Calculated properties

## LaAl (space group Cmcm), r2SCAN structure, axes c < b < a
r²SCAN + SOC results
ballistic-limit conductance per cross-sectional area, current crossing the (001) plane: 0.245 ×10¹⁵ S/m²
ballistic-limit conductance per cross-sectional area, current crossing the (100) plane: 0.145 ×10¹⁵ S/m²
ballistic-limit conductance per cross-sectional area, current crossing the (010) plane: 0.199 ×10¹⁵ S/m²
ballistic-limit conductance per cross-sectional area, current crossing the (110) plane: 0.183 ×10¹⁵ S/m²
ballistic-limit conductance per cross-sectional area, current crossing the (101) plane: 0.234 ×10¹⁵ S/m²
ballistic-limit conductance per cross-sectional area, current crossing the (011) plane: 0.236 ×10¹⁵ S/m²

## step Ti(C2H5)I3* + H* → TiI3* + C2H6* on the Al-terminated γ-TiAl(110) surface
rev-vdW-DF2 results
remark: a much lower path may exist
Ti-C bond length in the transition state (breaking bond): 2.26 angstrom
d_TS(C-H), forming bond: 1.55 angstrom
imaginary frequency of the transition state (magnitude, rigid slab): 730 cm⁻¹
Bader charge on the adsorbate in the transition state (net): -1.34 e
zero-point energy contribution to the forward activation barrier: -0.02 eV

## aqueous conversion of [Cu(C2H2O2S)(H2O)3] (square pyramidal, doublet, ligand bound by 1 carboxyl O and 1 thiol S) to [Cu(C2H2O2S)(H2O)2] (square planar, doublet, ligand bound by 1 carboxyl O and 1 thiol S), balanced by liquid water; ligand, in any protonation state: thioglycolate
r²SCAN-D4/SMD//B3LYP-D4 with no outer waters results
remark: not checked against measurements
standard Gibbs energy difference (products − reactants) at 25 °C: -0.1 kJ/mol

## the gas-phase addition OsO4 + SiH4 → OsH(O)3(SiH3O)
PBE0-D3(BJ)//ωB97X-D3(BJ) results
remark: not checked against measurements
activation enthalpy at 298 K relative to the separated reactants on the singlet surface: 125.7 kJ/mol

## one Cu atom on free-standing pristine monolayer 1T-PtSe2
RPBE on r²SCAN+rVV10 geometries results
remark: the same calculation in r2SCAN+rVV10 missed its lab check
binding strength at the deepest site, measured from the isolated atom (positive if bound): 1.23 eV
transition-state energy for penetration relative to the free atom: 0.18 eV

## shorted FeCAP made of (111)-oriented Pca21 Hf0.5Zr0.5O2 and Ru(0001) electrodes, 6 cation planes thick, ordered alloy, hcp Ru strained to fit the film, abrupt single-domain model, polarization counted from cubic fluorite, with La in place of all the outermost cations and 1/2 O removed for each outermost cation at its top interface, polarized toward the top interface
r²SCAN+rVV10 results
remark: not checked against measurements
P_⊥(mid-film)/P_⊥(bulk): 116 %

## tetragonal WSi2 (space group #139), unsupported (110) film with a thickness of 1.14 nm, made, thickness 5 ML, temperature 300 K, current direction [1-1-1]
PBEsol + non-self-consistent spin-orbit coupling on rescaled r²SCAN geometries results
remark: not checked against measurements
ballistic conductance per unit width G/W: 5.89 G₀/nm
specific ballistic conductance G_b/A: 0.402 ×10¹⁵ S/m²
area-normalized ballistic conductance relative to bulk: 2.46
fraction of bulk conductivity at the same constant scattering time: 1.18

## amorphous InGaZnO4 of low density (4.75 g/cm³), O atom (bonded to 1 In and 2 Ga; 3.32 Å from the defect) at an O vacancy (charge 0; the missing O was bonded to 3 In and 1 Ga; nearest metals In at 2.0 Å, Ga at 2.0 Å, In at 2.2 Å, In at 2.5 Å and Zn at 3.5 Å)
r2SCAN meta-GGA results
remark: not checked against measurements; a learned potential made the glass; with the core hole its sign may differ
initial-state O 1s core-level shift (CLS) from the mean O binding energy in the defect-free film: -0.24 eV
change in the atom's initial-state O 1s binding energy on introducing the defect: -0.11 eV

## tricarbonyl(2,3-dimethylbutadiene)ruthenium adsorbed on bare monoclinic WO3(001), non-dissociative adsorption, θ = 0.92 nm⁻²
RPBE-D3//r²SCAN+rVV10 results
remark: not checked against measurements
adsorbate binding energy E_b (more negative = stronger binding): -0.75 eV

## orthorhombic ZrO2 (space group #29), point defect Se(O), substitutional site 4a, first coordination shell 3 × Zr and 1 × O, average site-to-neighbour distance 2.23 Å
r2SCAN meta-GGA results
shortest Se–O bond length, q = +4: 1.80 angstrom
distance of the Se atom from the lattice site, charge +4: 1.20 angstrom
shortest Se–O bond length, q = +2: 1.88 angstrom
distance of the Se atom from the lattice site, charge +2: 0.18 angstrom
shortest Se–Zr bond length, q = 0: 2.43 angstrom
distance of the Se atom from the lattice site, charge 0: 0.48 angstrom

## sinoite (Si2ON2), point defect Cu(Si)
r²SCAN with HSE06 band edges results
remark: this method missed its lab check on levels
E_ZPL (electron capture, initial charge -1): 3.48 eV
reorganisation energy λ for electron capture by a centre of charge -1: 0.66 eV
⟨ħω⟩ (e⁻ capture, initial q = -1): 105 meV
lower bound on the HR factor for electron capture at charge -1: 6.3
classical ΔE_b for nonradiative electron capture at charge -1: 3.00 eV
photoluminescence linewidth at 300 K for recombination of a conduction-band electron with the defect in charge state -1: 0.63 eV

## pyridine adsorbed on α-quartz SiO2(0001) with 9.7 geminal silanols per nm², non-dissociative adsorption, θ = 0.70 nm⁻²
CCSD(T)-corrected RPA+rSE//r²SCAN+rVV10 results
remark: this method missed its lab check
adsorbate binding energy E_b (more negative = stronger binding): -0.57 eV